First-principles data

GaF3 (R-3c), (10-10) surface, 4.3 Å film | PBEsol | surface energy: 0.46 J/m2
(001) SnS2 surface (Fd-3m), film thickness 10.4 Å | PBEsol | surface energy: 0.39 J/m2